Simulation summary

ωB97X-D3(BJ) gives gaseous SH(OEt)⁺ (doublet, cation of: ethoxohydridosulfur) a central atom–ligand distance d(S–H) of 1.354 Å, an internuclear separation R(S–O) of 1.554 Å and a θ(H–S–O) of 96 deg.